First-principles data

PBE gives orthorhombic ordered Sn<sub>0.5</sub>Si<sub>0.5</sub>O<sub>2</sub> in #47 (at 20 GPa) an average electron effective mass of 0.30 m0.
PBEsol predicts that orthorhombic ZrLaNO<sub>2</sub> in #51 has an average electron effective mass of 0.51 m0.
PBE predicts that orthorhombic HfZr<sub>2</sub>SiO<sub>8</sub> in #35 has an average electron effective mass of 0.97 m0.
PBEsol+U predicts that tetragonal SnTiPb<sub>2</sub>O<sub>6</sub> in #123 has an average electron effective mass of 0.30 m0.
GLLB-SC gives orthorhombic ordered Mg<sub>0.5</sub>Hg<sub>0.5</sub>F<sub>2</sub> in #65 an average electron effective mass of 0.67 m0.
PBE+D3(BJ) gives monoclinic MoSSe in #8 (-3.6% biaxial strain in the (100) plane, other dimensions held) (remark: doubtful) an average electron effective mass of 0.42 m0.
PBEsol predicts that orthorhombic Zn<sub>5</sub>MgO<sub>6</sub> in #21 (+3% uniaxial strain along [001]) has an average electron effective mass of 0.17 m0.
r²SCAN gives chalcopyrite-type zinc germanium phosphide (-3% biaxial strain in the (001) plane) an average electron effective mass of 0.33 m0.
LDA gives monoclinic YSc<sub>3</sub>B<sub>2</sub>N<sub>6</sub> in #8 (-3% biaxial strain in the (100) plane) an average electron effective mass of 1.06 m0.
r²SCAN gives HfSnTe2Se2 in C2 (+1.5% uniaxial strain along [100], other dimensions held) an average electron effective mass of 0.54 m0.
LDA predicts that trigonal Zn<sub>3</sub>Cd<sub>3</sub>S<sub>5</sub>Se in #156 has an average electron effective mass of 0.12 m0.
r²SCAN+D3(BJ) predicts that wurtzite aluminum nitride (-1.6% uniaxial strain along [11-20]) has an average electron effective mass of 0.31 m0.
r²SCAN gives cubic YRbCs<sub>2</sub>F<sub>6</sub> in #225 an average electron effective mass of 0.48 m0.
PBE+D3(BJ) gives tetragonal Ga<sub>2</sub>Sr<sub>3</sub>O<sub>5</sub>Cl<sub>2</sub> in #139 (on the lattice of Ca3Ga2O5Cl2) an average electron effective mass of 0.38 m0.
r²SCAN gives rhombohedral silver aluminate (AgAlO<sub>2</sub>) in #160 (at 1.5 GPa) an average electron effective mass of 0.35 m0.
r²SCAN predicts that monoclinic ordered Ba<sub>0.5</sub>Ca<sub>0.5</sub>SnO<sub>3</sub> in #6 has an average electron effective mass of 0.22 m0.
PBEsol gives rhombohedral Sr<sub>6</sub>Li<sub>2</sub>SbAsO<sub>12</sub> in #148 an average electron effective mass of 0.43 m0.
r²SCAN gives Pb2SbNbO6 in Amm2 (+2.4% biaxial strain in the (001) plane, other dimensions held) (remark: doubtful) an average electron effective mass of 0.64 m0.
PBE predicts that orthorhombic ordered SrHf<sub>0.5</sub>Ti<sub>0.5</sub>O<sub>3</sub> in #38 (remark: doubtful) has an average electron effective mass of 2.06 m0.
rev-vdW-DF2 predicts that Cu8O2SeS in F-43m (-3% biaxial strain in the (001) plane, other dimensions held) has an average electron effective mass of 0.14 m0.
PBEsol predicts that K2MnS2 in Ibam has an average electron effective mass of 4.09 m0.
mBJ predicts that monoclinic ordered PbZr<sub>0.5</sub>Hf<sub>0.5</sub>O<sub>3</sub> in #8 (remark: doubtful) has an average electron effective mass of 0.43 m0.
PBE gives monoclinic In<sub>2</sub>AlSc<sub>3</sub>N<sub>6</sub> in #12 (remark: doubtful) an average electron effective mass of 0.30 m0.
PBE predicts that YScO3 in P63/mmc has an average electron effective mass of 0.92 m0.
PBEsol gives monoclinic VTa<sub>3</sub>O<sub>10</sub> in #6 (remark: doubtful) an average electron effective mass of 2.93 m0.
PBE gives Li3AlAs2Mo2O14 in P-1 an average electron effective mass of 2.42 m0.
RPBE predicts that tetragonal ordered Ga<sub>0.5</sub>Al<sub>0.5</sub>P in #115 has an average electron effective mass of 0.20 m0.
PBEsol gives monoclinic AlGa<sub>5</sub>P<sub>3</sub>As<sub>3</sub> in #8 (-2% uniaxial strain along [100]) an average electron effective mass of 0.11 m0.
PBEsol predicts that Cd3SSe2 in R3 (+2% biaxial strain in the (0001) plane) has an average electron effective mass of 0.07 m0.
RPBE predicts that monoclinic ordered Ga<sub>0.625</sub>Al<sub>0.375</sub>N in #8 has an average electron effective mass of 0.22 m0.
LDA predicts that triclinic ordered Zr<sub>0.5</sub>Hf<sub>0.25</sub>Ti<sub>0.25</sub>O<sub>2</sub> in #1 has an average electron effective mass of 2.27 m0.
PBE predicts that α-quartz silica in #154 (+1% biaxial strain in the (0001) plane) has an average electron effective mass of 0.81 m0. Measurements on SiO2 (amorphous) find an electron mass of 0.5 m_e (film, tunnelling effective mass, thermally grown thin oxide, Fowler-Nordheim tunnelling).